Within rev-vdW-DF2, an ordered monolayer of the alcohol C8H18O (R-OH → RO* + H*, R = octyl, H* on a surface anion) on clean (001) surface of monoclinic WO3 (1.84 molecules per nm², 1 per cell) (remark: not checked against measurements; protons moved, so the layer isn't quite the equation's product) is found to have a per-molecule reaction energy ΔEr (from the uncoated surface and gaseous reactant, ΔEr < 0 favorable) of -1.77 eV and an energy change per unit area on reaction of the gas with the uncoated surface (negative if energy is released) of -3.3 eV/nm². Within DD-PBE0 on HSE06 geometries, Ru in an interstitial position in m-hafnium oxide (charge +2, spin 1, about Ci symmetry, nucleus: Ru with 4 O at 2.00 Å and 2 Hf at 2.56 to 2.57 Å, part of the defect and with the most spin) (remark: not checked against measurements; the ground state is unsure) is found to have a CQ(¹⁰¹Ru) of 206 MHz. Within transition-state theory on optB88-vdW//r2SCAN+rVV10 (no better than guessing on published processes), the initial uptake of TiCl4 with no inhibitor on TiN(100) (bare) versus OH-terminated a-Al2O3 at 7.2 per nm² (precursor at 10 Pa) (remark: r2SCAN+rVV10 missed its lab check on sticking probabilities; first steps on ideal surfaces, not a film's selectivity; one patch of a glass that a learned potential made; the slab has a lower form; this approach missed its lab check on selectivity; uptake on TiN(100) may be too high) is found to have a log10 of the uptake rate on TiN(100) over that on Al2O3 at 150 °C of 0.0, a log10 of the uptake rate on TiN(100) over that on Al2O3 at 250 °C of 0.0 and a log10 of the uptake rate on TiN(100) over that on Al2O3 at 350 °C of 0.0. The ligand transfer F* + AlCl(CH3)2 → CH3* + AlFCl(CH3), which hands CH3 to a top Ga atom (originally bonded to 5 F) on 5-coordinated surface site of GaF3 (01-12) (2.01 nm² cell) was studied in transition-state theory on HSE06-D3(BJ)//r2SCAN+rVV10 (remark: r2SCAN+rVV10 missed its lab check on barriers; the products lie above the transition state), where its log10 k (k in s⁻¹) at 150 °C, starting from the adsorbed state equals 6.1, its log10 k (k in s⁻¹) at 250 °C, starting from the adsorbed state equals 7.1 and its log10 k (k in s⁻¹) at 350 °C, starting from the adsorbed state equals 7.8. YB2C2 [P4/mbm] (r2SCAN structure) was studied in r2SCAN + Boltzmann transport with a constant mean free path (remark: this method missed its lab check), where its Hall carrier concentration nH at 295 K (from the magnitude of the mean RH) equals 2.38 ×10²² cm⁻³ and its Hall mobility μH at 295 K per nanometer of mean free path equals 1.77 cm²/(V s). Within HSE06 (partly with r2SCAN force constants) + T-matrix and Boltzmann transport, a substitutional F impurity in cubic diamond (carbon) (charge +2, 1 unpaired electron, no free-carrier scattering, 1e20 defects/cm³, 300 K, relaxation-time approximation) (remark: the same calculation in r2SCAN missed its lab check on dopants that give free carriers; leaves out scattering by the defect's spin or reorientation; from a small supercell, whose images affect the defect strongly) is found to have a phonon frequency at 50% cumulative lattice thermal conductivity of 4.8 THz and a phonon MFP Λ at κ_cum/κL = 50% of 2300 nm. Within DFT-LDA, wurtzite-type Al0.67Sc0.33N with gallium substituted on 25% of the cation sites (stress-free, one quasi-random Al20Sc16Ga12N48 cell) is found to have a κ⊥ (static, perpendicular to c, fixed strain) of 10.24 and a clamped static relative permittivity along the c axis of 13.57. the aqueous conversion of [Y(C2H4NO2)(H2O)6]²⁺ (dodecahedral, singlet, ligand bound by 1 amine N and 1 carboxyl O) to [Y(C2H4NO2)(H2O)7]²⁺ (capped square antiprismatic, singlet, ligand bound by 1 amine N and 1 carboxyl O) (balanced by liquid water; ligand, in any protonation state: glycinate) was studied in LC-ωPBE-D3(BJ)/SMD//B3LYP-D4 with no outer waters (remark: not checked against measurements), where its ΔG°(25 °C) equals 23.2 kJ/mol. The etch reaction Co(s) + 2 HCl(g) + TMEDA(g) → CoCl2(TMEDA)(g) + H2(g) (TMEDA = tetramethylethylenediamine) of bulk Co [P63/mmc] was studied in RPBE//r2SCAN+rVV10 (remark: only r2SCAN+rVV10 has a lab check's verdict), where its ΔE_rxn per atom removed (overall reaction) equals -0.50 eV. Within ωB97M-V//PBE0-D3(BJ), the gas-phase reaction ZrF4(PMe3) → ZrF4 + PMe3 (remark: not checked against measurements) is found to have a ΔH_diss(298 K) of the bond of 78.0 kJ/mol, a G(products) − G(reactants) at 298 K and 1 bar of 36 kJ/mol, a G(products) − G(reactants) at 500 K and 1 bar of 4 kJ/mol and a G(products) − G(reactants) at 700 K and 1 bar of -28 kJ/mol. Within DD-PBE0, Cl_O in low-density a-InGaZnO4 (5.53 g/cm³) (at an O site originally bonded to Zn at 2.07 Å, In at 2.09 Å, In at 2.15 Å, Zn at 2.17 Å) (remark: a learned potential made the glass; not checked against measurements; one site in one model) is found to have an E_CBM - E(-/+) of -0.01 eV. Within PBE0-D3(BJ)//ωB97X-D3(BJ), the gas-phase dissociative ionization e⁻ + SnHMe → SnH⁺ + CH3 + 2 e⁻ (remark: not checked against measurements) is found to have a minimum energy thermochemically required for the reaction at 0 K of 9.61 eV. Within HSE06 hybrid DFT, an As dopant on an Al site in aluminum antimonide (remark: spin-orbit coupling matters here, and is left out; a charge may not be stable) is found to have an E(+/2+) - E_VBM of 0.21 eV and an E_CBM - E(+/2+) of 1.54 eV. Within scalar-relativistic r2SCAN, an isolated pair of neutral Na and Ir atoms (lowest electronic state found, spin-unrestricted) is found to have a ⟨S²⟩ at 1.2 Å of 0.00, a ⟨S²⟩ at 1.3 Å of 0.00, a ⟨S²⟩ at 1.4 Å of 0.00, a ⟨S²⟩ at 1.5 Å of 0.00, a ⟨S²⟩ at 1.6 Å of 2.02 and a ⟨S²⟩ at 1.8 Å of 2.02. Within RPBE//rev-vdW-DF2, the reaction CCCH2CH(O)O* → CCCHCH(O)O* + H* on W(110) is found to have an intrinsic activation energy of the surface step, from the adsorbed reactant of 1.17 eV. the reaction Ni(acac)2(g) + 2/3 Si3H8(g) → NiSi2(s) + 3 C2H2(g) + 4 CO(g) + 20/3 H2(g) (acac: acetylacetonate) was studied in ωB97M-V with measured sublimation enthalpies and rev-vdW-DF2's formation energy of the solid (remark: this method missed its lab check), where its reaction enthalpy at 298 K equals 8.94 eV.